First-principles data

hybrid DFT (HSE06) run on NbRu3 [P63/mmc] finished: atomic volume = 14.3 A^3/atom
DFT-PBEsol run on Na2NiZnO4 [P2/m], under uniaxial strain of +2.4% in the [100] direction finished: atomic volume = 10.2 A^3/atom